Calculated properties

| Formula | Space group | Method | V/N [Å³ per atom] |
|---|---|---|---|
| Ge2Mn6Sn4Y | P6/mmm | GGA-PBE | 16.6 |